Computed values

## AlN(000-1) surface with hydrogen adatoms, reaction GaCl(g) → GaCl* (adsorption of a growth species), H on 3 of every 4 surface atoms, 1.00 nm² slab cell
r²SCAN+rVV10 results
remark: not checked against measurements
adsorption energy (negative if bound): -1.49 eV

## GaN(0001), with three F for every four top Ga atoms, after adsorbing 5.7 HF per nm², reaction HF(g) → HF(surface, split or whole), 1.05 nm² cell
r²SCAN+rVV10 results
remark: not checked against measurements; a rebuilt layer, which a real surface needn't reach; the polar slab has an unscreened field
mean reaction energy (from zero up to this coverage): -1.52 eV
mean reaction energy (from 3.8 per nm² up to this coverage): -1.18 eV

## amorphous gallium zinc oxide with an atomic Ga:Zn ratio of 1:1, Zn atom (bonded to 4 O; 2.88 Å from the defect) at an O vacancy holding one H (charge +1; as H on metal; the missing O was bonded to 1 Ga and 2 Zn; nearest metals Ga at 1.7 Å, Zn at 2.0 Å, Zn at 2.2 Å, Zn at 2.9 Å and Zn at 3.8 Å)
HSE06 on r²SCAN geometries results
remark: such values missed their lab check; a learned potential made the glass
quadrupole coupling C_Q of ⁶⁷Zn: 28.4 MHz

## gas-phase ligand exchange PtH2(MeCp)(CH3) + BH3 → PtH3(MeCp) + BH2CH3
PW6B95-D3(BJ)//ωB97X-D3(BJ) results
remark: not checked against measurements
reaction enthalpy at 298 K: -78.6 kJ/mol

## aqueous conversion of [Te(C2H3O2)(OH)3(H2O)] (distorted square pyramidal, singlet, ligand bound by 1 carboxyl O) to [Te(C2H3O2)(OH)3] (seesaw, singlet, ligand bound by 1 carboxyl O), balanced by liquid water; ligand, in any protonation state: acetate
PBE0-D3(BJ)/SMD//B3LYP-D4 with no outer waters results
remark: not checked against measurements
standard Gibbs energy change at 25 °C: -5.6 kJ/mol

## shorted FeCAP made of (111)-oriented Pca21 HfO2 and Ru(0001) electrodes, 6 cation planes thick, hcp Ru strained to fit the film, abrupt single-domain model, polarization counted from cubic fluorite, with 1/2 F added for each outermost cation at its top interface, at the top electrode
TASK on r²SCAN+rVV10 geometries results
remark: the same calculation in r2SCAN+rVV10 missed its lab check; includes any change in the interface's bonding
change in the electron barrier on polarization switching (pointing away from the electrode minus toward it): 0.34 eV

## zero-bias junction of FE Hf0.5Zr0.5O2(001) (Pca2_1) with Ti-terminated TiN(111) on both sides, 8-cation-plane film, ordered alloy, TiN (rock salt) strained in-plane to the film, abrupt interfaces, single domain, P referenced to cubic fluorite, Mo replacing the metal in the electrode's interfacial plane at the top interface, P pointing away from the top interface
PBEsol on r²SCAN+rVV10 geometries results
remark: not checked against measurements; the film became distorted at an interface
out-of-plane electric field in the film (negative if it opposes the polarization): -4.8 MV/cm

## beta-Si3N4, complex formed by a hafnium atom occupying a silicon lattice site and a phosphorus atom occupying a silicon lattice site (HfSi–PSi), q = 0, S = 1/2, approximately C1 symmetry
PBEsol on HSE06 geometries results
remark: this charge is never the stable one
net spin on all the Hf atoms: 0.34 electrons
net spin on all the N atoms: 0.32 electrons
net spin on all the P atoms: 0.03 electrons
net spin on all the Si atoms: 0.32 electrons

## molecular N2 interstitial defect in a-In2O3, void-adjacent site average
HSE06 (relaxed in HSE06) + transition-state theory with r²SCAN prefactors results
remark: a learned potential made the glass; not checked against measurements; a lower hop is often missed; one hop doesn't show how mobile it is
log10 of the lowest-barrier hop's rate per second (charge 0, N2 moves to another place, at 100 °C): -7.3
log10 of the lowest-barrier hop's rate per second (charge 0, N2 moves to another place, at 250 °C): -1.6
log10 of the lowest-barrier hop's rate per second (charge 0, N2 moves to another place, at 400 °C): 1.5

## CH3O(ads) on Ir(111) with an initial EtCp coverage of 1.9 per nm², A = 1.61 nm²
RPBE//rev-vdW-DF2 results
remark: the same calculation in rev-vdW-DF2 missed its lab check on clean surfaces
formation energy (against CH4(g), H2O(g) and H2(g)): 2.23 eV

## neutral Ge–Si bond hydrolysis in GeH2(SiH3)–SiH3 (SiGe cluster model) in water, extra explicit H2O: 4, medium: pure water, mechanism: direct with no adduct
r²SCAN-D4/SMD//B3LYP-D4 results
remark: this method missed its lab check
Gibbs energy of the reactant complex relative to the separated reactants (25 °C): 24.3 kJ/mol
Gibbs energy of the intermediate relative to the separated reactants (with the bond broken and a new group on the center, 25 °C): 187.5 kJ/mol
Gibbs energy of the product complex relative to the separated reactants (25 °C): 35.7 kJ/mol

## amorphous In-Ga-Zn oxide (In:Ga:Zn = 5:1:6), mean spectrum of 56 random O atoms, defect-free, 1 eV broadening, energy scale calibrated to ZnO's measured peak
LAK with a full core hole on r²SCAN geometries results
remark: not checked against measurements; a learned potential made the glass
peak cross-section of the O K-edge absorption (the only peak): 0.89 Mb

## a-Al2O3-coated a-InGaZnO4, O atom (bonded to 2 Zn at 1.97 to 2.05 Å and 2 In at 2.15 to 2.30 Å; 2.7 Å from the defect's centre; 6.9 Å into the amorphous InGaZnO4 from the interface) at an O vacancy with added F (charge +1; 6.0 Å into the amorphous InGaZnO4 from the interface) in a stack
HSE06 ΔSCF results
remark: atoms' shifts narrowly missed their lab check; one small model of the interface; includes a wider rearrangement of the stack
core-level O 1s binding-energy shift (relative to the mean line inside the amorphous InGaZnO4 without the defect): 0.18 eV

## gaseous Ga(OH)(Me-amd)2⁺, doublet, cation of: bis(N,N'-dimethylacetamidinato)(hydroxo)gallium
ωB97X-D3(BJ) results
Ga-O distance: 1.789 Å
shortest Ga-N distance (center to ligand): 1.943 Å
longest Ga-N distance (center to ligand): 2.262 Å
smallest N-Ga-N angle: 60 degrees
largest N-Ga-N angle: 152 degrees
smallest N-Ga-O angle: 88 degrees

## amorphous indium gallium oxide (3:1 In:Ga) with one O replaced by F, O site originally coordinated by Ga (1.85 Å) and three In (2.17, 2.31 and 2.32 Å)
r²SCAN results
remark: a learned potential made the glass; not checked against measurements; one site in one model
Fermi level, counted upwards from the conduction band minimum, at which the ion takes two electrons and parts into a neutral O vacancy and a distant ion (charge +1): 1.05 eV

## cubic AlMo3 in Pm-3n, chromium atom occupying a molybdenum lattice site (CrMo), element-rich limits at μi = μi(pure element) or where a vacancy formation energy reaches zero, other compounds neglected
optB86b-vdW on r²SCAN geometries results
remark: not checked against measurements
solution energy (Mo-rich, Cr from bulk Cr): 0.45 eV
solution energy (Al-rich, Cr from bulk Cr): 0.15 eV

## O vacancy complexed with NH near the a-Al2O3/β-Ga2O3(-201) heterointerface, at a depth of 1.1 Å in amorphous Al2O3 from interface 1
HISS results
remark: one site in one model; not checked against measurements
binding energy (positive if bound) relative to a free NH radical (charge 0 before and after): 7.34 eV
binding energy (positive if bound) relative to a free NH radical (Fermi level at the CBM of β-Ga2O3): 7.34 eV

## an As dangling bond (backed by three Ga) with added OH near the interface of HfO2 on GaAs(110), 1.1 Å into the GaAs from interface 2, the lower (110) face of GaAs against HfO2
HSE06 results
remark: one site in one model; the site was built around H, so may be tight; a lower structure may be missing; the passivant doesn't stay bonded at the defect; the defect moves or rebonds away from this site; its depth differs with its charge; not checked against measurements
binding energy (positive if bound) relative to a free OH radical (charge -1 before and after): 3.48 eV
binding energy (positive if bound) relative to a free OH radical (Fermi level at the VBM of GaAs): 3.36 eV
binding energy (positive if bound) relative to a free OH radical (Fermi level at mid-gap of GaAs): 3.83 eV
binding energy (positive if bound) relative to a free OH radical (Fermi level at the CBM of GaAs): 4.45 eV

## amorphous In-Ga-Zn-O (In:Ga:Zn = 1:1:2), Zn atom (with a share of the trapped electrons; neighbours O at 1.96, 2.01 and 2.10 Å; nearest metal In at 2.75 Å; 1.94 Å from the defect) at an O vacancy with one H 4.3 Å away (charge -1; as H on metal; the missing O was bonded to 2 In and 2 Zn; the metals nearest to the vacant site are In at 1.7 Å, Zn at 1.9 Å, Zn at 2.0 Å, Zn at 2.6 Å and Zn at 3.3 Å)
r²SCAN ΔSCF results
remark: not checked against measurements; a learned potential made the glass; it may ionize in a larger cell; metals trap two of the electrons, and in HSE06 such forms are almost never as stable as charge +1; includes a lasting rearrangement of the glass; without the cell's charged background, about 0.2 eV higher per unit of positive charge
core-level Zn 2p binding-energy shift (relative to its element's mean in the defect-free film): -0.21 eV

## adsorbate-free Ge(100) reconstructed p(2×2) with buckled dimers, reaction MeOH → OMe* + H* (dissociative adsorption), surface supercell of 1.28 nm²
r²SCAN+rVV10 results
zero-point correction to the activation barrier (from the adsorbed state): -0.19 eV
zero-point correction to the transition-state energy (relative to the separated reactants): -0.11 eV
zero-point correction to the adsorption energy before reaction: 0.07 eV
zero-point correction to the reaction energy (from the separated reactants to the product): -0.05 eV

## gas-phase dissociative ionization e⁻ + SnH3(hmds) → SnH2(hmds)⁺ + H + 2 e⁻, hmds: bis(trimethylsilyl)amido
ωB97M-V//ωB97X-D3(BJ) results
remark: not checked against measurements
thermochemical threshold energy at 0 K: 9.61 eV

## β-Ga2O3 in C2/m, complex formed by a zinc atom occupying a gallium lattice site and an interstitial hydrogen atom (Zn_Ga–H_i), charge +1, spin 1/2, on the Ga site with 4 O at a mean 1.84 Å, about C1 symmetry, nucleus: O with 2 Ga at 1.91 to 2.04 Å and 1 Zn at 2.01 Å, with the most spin
HSE06 results
net p spin on the atom (in its PAW sphere): 0.612 electrons

## diffusion of the pair of substitutional Cu and a vacancy on N sites along the Σ13 (510)[001] symmetric tilt grain boundary in rock-salt TiN
PBEsol results
remark: not checked against measurements; a path might leave an antisite behind
migration barrier (along [1-50]): 5.61 eV
migration barrier in the easiest direction minus the bulk's: -0.27 eV
migration barrier in the easiest direction minus the bulk's, plus the segregation energy: -4.31 eV

## bulk HfF4 in C2/c, etch reaction HfF4(s) + 2 H2O(g) → HfF2(OH)2(g) + 2 HF(g)
rev-vdW-DF2//r²SCAN+rVV10 results
remark: only r2SCAN+rVV10 has a lab check's verdict
overall reaction energy per atom removed: 2.98 eV

## amorphous Ni36Al24O40, melt-quenched, begun with parallel moments
PBEsol results
remark: its elements have begun to separate, so it may depend on the cell's size; one sample has a void; a learned potential made the glass
mean size of an atom's magnetic moment: 0.23 μB
largest size of an atom's magnetic moment: 0.92 μB

## AlAs, complex formed by a carbon atom occupying an arsenic lattice site and an interstitial hydrogen atom (C_As–H_i), charge 0, C3v symmetry, local vibrational mode: the 5th highest of 9, mostly of atoms other than the defect's H and C, 2-fold degenerate, in a phonon gap
r²SCAN results
share of the mode's kinetic energy (on an Al 2.02 Å from the defect's C, the highest in share of 3 such): 0.23
share of the mode's kinetic energy (on an Al 2.02 Å from the defect's C, the 2nd highest in share of 3 such): 0.21
share of the mode's kinetic energy (on an Al 2.02 Å from the defect's C, the 3rd highest in share of 3 such): 0.20

## cubic ordered Ga0.75Al0.25P in P-43m, barium atom occupying a gallium lattice site (BaGa), alloy with ordered site occupancies
HSE06 results
distance from the Ba atom to its nearest neighbour, P (charge +1): 2.83 Å
displacement of the Ba atom from the lattice site (charge +1): 0.84 Å
distance from the Ba atom to its nearest neighbour, P (charge 0): 2.83 Å
displacement of the Ba atom from the lattice site (charge 0): 0.77 Å
distance from the Ba atom to its nearest neighbour, P (charge -1): 2.87 Å
displacement of the Ba atom from the lattice site (charge -1): 0.52 Å

## elementary step CH3NC(CH3)(O)NCH3* → Me-amd* + O* on Co(0001) (Me-amd = N,N'-dimethylacetamidinate), Me-amd: N,N'-dimethylacetamidinate
optB88-vdW//rev-vdW-DF2 results
remark: not checked against measurements
reaction energy (each species adsorbed separately): -1.32 eV

## ZnO, palladium atom occupying a zinc lattice site (PdZn), charge 0, spin 1, about Cs symmetry, nucleus: Zn with 4 O at 1.97 to 1.98 Å, 3.2 Å from the atom with the most spin
r²SCAN on HSE06 geometries results
remark: the isotropic part lacks core polarization
isotropic ⁶⁷Zn hyperfine coupling a: -2.54 MHz
axial ⁶⁷Zn hyperfine coupling b (A∥ = a + 2b): -0.24 MHz

## amorphous In-Ga-Zn-O (In:Ga:Zn = 2:3:1), O atom (bonded to 1 In, 1 Ga and 1 Zn at 1.83 to 2.18 Å), non-defective cell, melt-quench realization 6
r²SCAN with semicore states results
remark: such values missed their lab check; a learned potential made the glass
quadrupole coupling C_Q of ¹⁷O: 5.97 MHz

## third intermediate in the aqueous cleavage of the Si-O bond of SiF3-OZr(OH)3 (a cluster model of a silicate of Zr) by HF, 3 further explicit waters, etchant at 1 mol/L, associative path; at this point: adduct
B3LYP-D4/C-PCM results
Si-O distance (bond to the leaving group): 1.794 Å

## amorphous gallium zinc oxide with an atomic Ga:Zn ratio of 2:1, Zn atom (bonded to 4 O; 3.71 Å from the defect) at an O vacancy holding one H (charge -1; as H on metal; the missing O was bonded to 3 Ga; nearest metals Ga at 1.2 Å, Ga at 1.8 Å, Ga at 2.8 Å, Ga at 2.9 Å and Zn at 3.5 Å)
HSE06 on r²SCAN geometries results
remark: such values missed their lab check; a learned potential made the glass; metals trap two of the electrons; the sign means little, as η is near 1
quadrupole coupling C_Q of ⁶⁷Zn: -28.2 MHz